Simulation summary

Task: estimate the DFT-r2SCAN result for HgP2 (space group #33) (+0.75% uniaxial strain along [001]).
Answer: static dielectric constant ε0 15

Q: What does DFT-r2SCAN give for Nb3Mo (space group Immm) (remark: without LO-TO splitting)?
A: The highest-frequency Γ mode without LO–TO splitting is 235 cm^-1.

Q: What does DFT (LDA) give for Ta2Os (space group #164)?
A: The E_f is -0.3 eV per atom.

Task: estimate the DFT-PBEsol result for MgCd2Zn3Se6 (space group #156).
Answer: bulk elastic modulus 56 GPa

Q: What does DFT-r2SCAN give for K4PdPtS4 (space group #8)?
A: The mean bond length at the Pt site for 4-fold coordination is 2.374 Å and the mean bond length at the Pd site for 4-fold coordination is 2.383 Å.

Q: What does DFT-r2SCAN give for CsCd4P2As (space group #123)?
A: The atomic volume is 27 Å3/atom.

Task: estimate the optB88-vdW result for Hf4N2AsTe (space group P-6m2).
Answer: atomic volume 16 Å3/atom

Q: What does DFT-r2SCAN give for ordered Ga0.2Al0.8N (space group #160)?
A: The E_f is -1.5 eV per atom.